Compound	Space group	Case	Theory	Remark	Surface energy [J/m²]	measured
cubic zirconium nitride	-	(001) facet, film thickness 9.1 Å	GGA-PBEsol	-	1.67	-
rocksalt cesium fluoride	Fm-3m	(110) facet, film thickness 17.1 Å	GGA-PBEsol	-	0.26	-
Al2PAs	Cm	(010) surface, 17.9 Å film	PET-OMAD-S (machine-learned potential)	-	0.89	-
MnP-type NiSi	Pnma	(100) surface, 5.1 Å film	GGA-PBE	-	2.04	-
rocksalt manganese(II) oxide	-	(110) facet, film thickness 9.4 Å	MACE-MPA-0 (machine-learned potential)	not the ground state	1.30	-
tetragonal molybdenum digermanide	-	(110) facet, film thickness 7.1 Å	GGA-PBEsol	doubtful: it includes the strain energy of another functional's geometry	1.89	-
Nb2AsP	Pc	(010) facet, film thickness 4.8 Å	r²SCAN	doubtful: it includes the strain energy of another functional's geometry	1.74	-
In2BAs3	Imm2	(100) facet, film thickness 5.9 Å	PW91	-	0.46	-
silver aluminum sulfide	P3m1	(11-20) facet, film thickness 15.7 Å	PBE+D3	doubtful: it includes the strain energy of another functional's geometry	0.59	-
Hf2Ti7	Amm2	(010) facet, film thickness 6.8 Å	GGA-PBE	doubtful: it includes the strain energy of another functional's geometry	2.19	-
ruthenium	-	(0001) facet, film thickness 6.4 Å	GGA-PBE	doubtful: it includes the strain energy of another functional's geometry	2.53	-
monoclinic zirconia	-	(001) facet, film thickness 7.8 Å	GGA-PBEsol	-	1.44	ZrO2 (monoclinic, P21/c): mean surface energy = 3.4 J/m² (surface enthalpy, anhydrous surface, averaged over facets, calorimetry on nanoparticles)